DFT results

compound  symmetry  method  CIE L*  CIELAB a*  b* (CIELAB color)  chroma C*
YMgPt₂  P4/mmm, #123  DFT (r2SCAN)  85  0.00  10  10
SrCu₂Ga  R3̄m, #166  DFT (r2SCAN)  81  8  8  12